Task: estimate the r²SCAN result for SrY₂O₄ (Cmcm).
Answer: rms atomic displacement of strontium per Cartesian direction at 0 K 0.040 Å, rms atomic displacement of yttrium per Cartesian direction at 0 K 0.035 Å and rms atomic displacement of oxygen per Cartesian direction at 0 K 0.057 Å

Q: What does r2SCAN+rVV10 give for Ta₂O₃(SeO₄)₂ (R3̄m)?
A: The atomic volume is 14.2 Å³/atom.

Task: estimate the r2SCAN+rVV10 result for full-Heusler Sr₂AuBi (remark: without LO-TO splitting).
Answer: top zone-centre optical mode 119 cm-1

Task: estimate the HSE06 with spin–orbit coupling result for LaInOSe₂ (P4/nmm).
Answer: σ_aa/τ at zero doping and T = 900 K 0.00039 ×10¹⁸ per Ω m s and c-axis electrical conductivity per relaxation time σ/τ of the undoped material at 900 K 3.1e-05 ×10¹⁸ per Ω m s

Q: What does r2SCAN+rVV10 give for BaZnMnTe₃ (Cmcm) (for T = 300 K)?
A: The median group velocity of heat-carrying phonons along the direction of highest thermal conductivity is 1.2 km/s and the median heat-carrier lifetime in the most thermally conductive direction is 3.7 ps.

Task: estimate the r²SCAN result for BeAl₂S₄ (I4̄2m).
Answer: rms atomic displacement of beryllium per Cartesian direction at 298 K 0.098 Å, rms atomic displacement of aluminum per Cartesian direction at 298 K 0.086 Å and rms atomic displacement of sulfur per Cartesian direction at 298 K 0.088 Å

Task: estimate the r²SCAN result for Cu2ZnSiS4 (Pc).
Answer: conduction-band Fröhlich electron–phonon coupling constant 0.307, binding energy of the electron polaron 13 meV, polaron mass for electrons 0.25 m_0, hole Fröhlich coupling constant 0.731, polaron binding energy for holes 32 meV and mean energy of the longitudinal polar phonons 42 meV

Task: estimate the r2SCAN+rVV10 result for MgZnSn₂As₄ (I4̄).
Answer: α_V/3 at 300 K 5.2 10⁻⁶/K, linear thermal expansivity α averaged over the range 300–1000 K 5.7 10⁻⁶/K, direction-averaged linear thermal expansivity at 300 K from a full quasi-harmonic calculation 5.3 10⁻⁶/K, mean Gruneisen coefficient γ(300 K) 0.61, isochoric temperature derivative of pressure at 300 K 0.91 MPa/K and ZPE-induced relative change in equilibrium volume 0.36 % of volume

Task: estimate the HSE06 with spin–orbit coupling result for AgTaS₃ (Cmcm).
Answer: intrinsic Seebeck coefficient along the a axis at 300 K -237 uV/K, intrinsic Seebeck coefficient along the a axis at 600 K -125 uV/K, intrinsic Seebeck coefficient along the a axis at 900 K -98 uV/K, intrinsic b-axis thermopower at 300 K -214 uV/K, intrinsic b-axis thermopower at 600 K -100 uV/K and intrinsic b-axis thermopower at 900 K -60 uV/K

Q: What does r²SCAN give for BaAl4O7 (Pmn21)?
A: The computed nonpolar reference bandgap is 5.05 eV.

Task: estimate the HSE06 with spin–orbit coupling result for Bi₂GeSe₄ (R3̄m).
Answer: undoped conductivity σ divided by scattering time τ at 300 K 0.0011 ×10¹⁸ per Ω m s, undoped conductivity σ divided by scattering time τ at 600 K 0.092 ×10¹⁸ per Ω m s and undoped conductivity σ divided by scattering time τ at 900 K 0.60 ×10¹⁸ per Ω m s

Task: estimate the r²SCAN result for La₂SiO₅ (C2/c) (for T = 600 K).
Answer: phonon frequency below which 50% of the heat is carried for a grain size of 100 nm 44 cm-1 and phonon frequency below which 90% of the heat is carried for a grain size of 100 nm 401 cm-1

Q: What does HSE06 with spin–orbit coupling give for electrons in KAl(BH₄)₄ (Fddd)?
A: The thermopower S with 1e+18 carriers/cm³ at 300 K is -626 uV/K, the thermopower S with 1e+19 carriers/cm³ at 300 K is -428 uV/K, the thermopower S with 1e+20 carriers/cm³ at 300 K is -236 uV/K and the thermopower S with 1e+21 carriers/cm³ at 300 K is -82 uV/K.

Q: What does HSE06 with spin–orbit coupling give for electrons in MgHg2S3 (Imm2)?
A: The thermopower S with 1e+18 carriers/cm³ at 300 K is -260 uV/K, the thermopower S with 1e+19 carriers/cm³ at 300 K is -99 uV/K and the thermopower S with 1e+20 carriers/cm³ at 300 K is -27 uV/K.

Q: What does r²SCAN give for Na3La9O3(BO3)8 (P-62m)?
A: The rms atomic displacement of sodium per Cartesian direction at 298 K is 0.127 Å, the rms atomic displacement of lanthanum per Cartesian direction at 298 K is 0.070 Å, the rms atomic displacement of boron per Cartesian direction at 298 K is 0.076 Å and the rms atomic displacement of oxygen per Cartesian direction at 298 K is 0.093 Å.

Q: What does r2SCAN+U give for BaNi3FeO8 (C2/m) (at 600 K)?
A: The median mean free path (MFP) of heat-conducting phonons is 11 nm, the median velocity of the phonons responsible for heat conduction is 3.7 km/s and the median phonon lifetime (heat-carrying modes) is 2.7 ps.